Computed values

r2SCAN meta-GGA run on K2PbNi2(CN)4 (space group I4/mmm, #139) finished: density = 3.57 g/cm^3, ΔE vs. competing phases = 117 meV/atom, atomisation energy per atom = 5.00 eV atom⁻¹, DOS at the Fermi level = 0.07 per eV per atom
DFT (PBE) run on Se (space group C2/m, #12) finished: density = 4.03 g/cm^3, ΔE vs. competing phases = 63 meV/atom, atomisation energy per atom = 2.57 eV atom⁻¹ [measured: Se (P3121): cohesive energy = 227.2 kJ/mol (standard enthalpy of atomization); Se (granular): density = 4.8 g/cm³]
DFT (PBE) run on CsLiIr2Se4 (space group P6_3/mmc, #194) finished: density = 7.75 g/cm^3, ΔE vs. competing phases = 82 meV/atom, atomisation energy per atom = 3.99 eV atom⁻¹
r2SCAN meta-GGA run on KNaO (space group C2/m) finished: density = 2.45 g/cm^3, ΔE vs. competing phases = 58 meV/atom, atomisation energy per atom = 2.79 eV atom⁻¹
r2SCAN meta-GGA run on NaMoS2 (space group F-43m, #216) finished: density = 4.52 g/cm^3, atomisation energy per atom = 4.14 eV atom⁻¹
r2SCAN meta-GGA run on ClF5 (space group P4/n, #85) finished: density = 2.42 g/cm^3, ΔE vs. competing phases = -199 meV/atom, atomisation energy per atom = 1.61 eV atom⁻¹
r2SCAN meta-GGA run on CeGd2Au2 (space group Pbam) finished: density = 10.61 g/cm^3, ΔE vs. competing phases = 50 meV/atom, atomisation energy per atom = 4.43 eV atom⁻¹, DOS at the Fermi level = 0.96 per eV per atom
r2SCAN meta-GGA run on post-spinel NaRu2O4 finished: density = 6.46 g/cm^3, ΔE vs. competing phases = 6 meV/atom, atomisation energy per atom = 4.87 eV atom⁻¹, DOS at the Fermi level = 0.28 per eV per atom
DFT (PBE) run on SmPt2Al3 (space group P6/mmm, #191) finished: density = 9.50 g/cm^3, ΔE vs. competing phases = 51 meV/atom, DOS at the Fermi level = 0.43 per eV per atom
DFT (PBE) run on TaIr (space group P4/mmm) finished: density = 19.24 g/cm^3, ΔE vs. competing phases = -10 meV/atom, atomisation energy per atom = 8.33 eV atom⁻¹, DOS at the Fermi level = 0.73 per eV per atom
r2SCAN meta-GGA run on Ba2TaO3N (space group Pnma, #62) finished: density = 6.34 g/cm^3, ΔE vs. competing phases = 97 meV/atom, atomisation energy per atom = 6.27 eV atom⁻¹
r2SCAN+rVV10 run on La2SI2 (space group R-3m, #166) finished: density = 5.50 g/cm^3, ΔE vs. competing phases = -40 meV/atom, atomisation energy per atom = 4.91 eV atom⁻¹, DOS at the Fermi level = 0.28 per eV per atom
r2SCAN+rVV10 run on rock-salt CsH (space group Fm-3m, #225), non-spin-polarized finished: density = 3.58 g/cm^3, atomisation energy per atom = 1.85 eV atom⁻¹ [measured: CsH (Fm-3m): cohesive energy = 82 kcal/mol; CsH (cubic, Fm-3m): density = 3.42 g/cm³ (298 K)]
r2SCAN meta-GGA run on W5CoC6 (space group P-62m, #189), non-spin-polarized finished: density = 14.38 g/cm^3, atomisation energy per atom = 7.42 eV atom⁻¹, DOS at the Fermi level = 0.482 per eV per atom
r2SCAN+U run on RbVO3 (space group P21/m), no spin finished: density = 3.26 g/cm^3
r2SCAN+rVV10 run on LiAcS2 (space group R-3m, #166) finished: density = 5.02 g/cm^3, ΔE vs. competing phases = 126 meV/atom, atomisation energy per atom = 4.95 eV atom⁻¹